Calculated properties

We ran CCSD(T)//ωB97X-D3(BJ) on the gas-phase DEA process e⁻ + Ba(OH) → Ba + OH⁻ (remark: not checked against measurements) and found that its 0 K thermochemical limit for the reaction is 2.66 eV.
When Sn on Hf's site next to interstitial F in monoclinic HfO2 in P21/c (charge -1) is calculated with DFT (r2SCAN), the atoms-in-molecules (AIM) charge of one oxygen atom 0.2 Å from the defect's center is -1.31 e, the atoms-in-molecules (AIM) charge of one hafnium atom 1.9 Å from the defect's center is 2.67 e, the q_Bader(O) averaged over 2 atoms 2.5 Å from the defect center is -1.34 e, the atoms-in-molecules (AIM) charge of one oxygen atom 2.6 Å from the defect's center is -1.30 e, the net Bader charge of one oxygen atom located 2.9 Å from the center of the defect, for the lower-valued of 2 kinds of site there is -1.35 e and the Bader charge of one O atom 2.9 Å from the defect center (higher value of the 2 types at that distance) is -1.29 e.
We ran PBE0-D3(BJ) on gaseous NbPhCl4 and found that its Nb-C bond length (central atom to ligand) is 2.110 angstrom, its shortest Nb-Cl distance, centre to ligand is 2.272 angstrom, its largest Nb-Cl separation between central Nb and a ligand Cl is 2.314 angstrom, its partial charge on the central Nb from IAO population analysis is 1.30 e and its Q_Bader of the central Nb is 2.35 e.
We ran rev-vdW-DF2 on the reaction cyclo[C(CHC)CHCHCHCH]* + O* → cyclo[C(CHC)CCHCHCH]* + OH* on Ir(111) (remark: this method missed its lab check; the barrier may be too low, as DFT didn't follow the whole path) and found that its activation energy relative to the separately adsorbed reactants is 1.50 eV.
We ran r2SCAN+rVV10 on Sc/W co-doped tetragonal HfO2 (P42/nmc) with 6.25% Sc and 3.12% W on the cation sites (cell and ions relaxed to zero stress, single Hf29Sc2WO64 SQS cell) (remark: not checked against measurements) and found that its mean high-frequency relative permittivity is 4.81.
When an Au atom occupying a B lattice site (Au_B) in h-BN is calculated with hybrid DFT (HSE06), the minimum Au–N interatomic distance in charge state -2 is 2.13 angstrom and the Δr(Au) from the lattice site, q = -2 is 1.28 angstrom.
When Al in Fm-3m (in tension along [210], other stresses relaxed) is calculated with DFT (r2SCAN), the ρv² of the slowest elastic wave at 10% elongation is 6.2 GPa.
We ran DFT (r2SCAN) on interstitial N (N_i) in diamond cubic Si (charge state -1, C2 symmetry) and found that its ⟨d(N–Si)⟩ (defect N, 2 neighbors, 64-site cell, 1 k-point) is 1.645 angstrom and its net integrated spin magnetization is 0 μB.